Calculated properties

Task: estimate the r²SCAN result for cubic NiCsF₃ (Pm-3m) (remark: not the ground state; doubtful).
Answer: electron effective mass 1.86 electron masses

Task: estimate the r²SCAN result for hexagonal IrCaO₃ (P6₃22) (biaxial ε∥ = +1.5%, (0001) plane).
Answer: lattice constant a 5.563 Å, lattice constant c 5.150 Å, density 6.744 g/cm³, mean distance to the nearest neighbour 2.100 Å, shortest distance from Ca to its first shell of neighbours 2.391 Å and longest distance from Ca to its first shell of neighbours 2.391 Å

Q: What does GAM give for monoclinic SnGe₂Si₃N₈ (Cc)?
A: The electron effective mass is 0.37 electron masses.

Task: estimate the DFT-LDA result for tetragonal In₃ZnSr (I4mm).
Answer: density of states within about 0.2 eV of the Fermi level 0.273 states/eV per atom